Computed values

Q: What does r2SCAN give for a neutral vacant C site (next to 6 Ti) in Ti2ZrC3 [P-3m1] (24-atom supercell)?
A: The average outward breathing displacement of the defect's nearest neighbours is 0.087 Å and the greatest distance moved by any host atom is 0.087 Å.